DFT results

Calculations on samarium disulfide (No. 14) with PBEsol yield an average distance from Sm to its 9 nearest neighbors of 2.905 Å.